{"formula": "AuGa3O6", "sg": "#14", "xc": "DFT-HSE06", "volume [Å3/atom]": 11}